DFT results

Compound  Case  Theory  Remark  Result
O vacancy decorated with NH near the interface of amorphous SiO₂ on amorphous InGaZnO₄  within non-crystalline InGaZnO₄, 1.3 Å from interface no. 1  TASK  one site in one model; a metastable level in HSE06; the glass itself may hold the carrier; the passivant doesn't stay bonded at the defect; includes a wider rearrangement of the stack; the same calculation in HSE06 missed its lab check  thermodynamic charge-state transition energy (+3/+2) measured from the valence band top of amorphous InGaZnO₄ 0.33 eV; thermodynamic charge-state transition energy (+2/+1) measured from the valence band top of amorphous InGaZnO₄ 0.35 eV
near-interface N_O plus F in an a-Al₂O₃/a-InGaZnO₄ stack  within non-crystalline InGaZnO₄, 0.2 Å from interface no. 1  r²SCAN  one site in one model; one charge is only metastable; the glass itself may hold the carrier; includes a wider rearrangement of the stack; its depth differs with its charge; the same calculation in HSE06 missed its lab check  thermodynamic charge-state transition energy (+4/+3) measured from the valence band top of amorphous InGaZnO₄ 2.24 eV; thermodynamic charge-state transition energy (+4/+1) measured from the valence band top of amorphous InGaZnO₄ 1.74 eV